Ag2BiInS4 [#10] / r2SCAN meta-GGA / theoretical band-gap energy 0.0 eV
CaI3K [#63] / G0W0 with spin-orbit coupling / theoretical band-gap energy 6.0 eV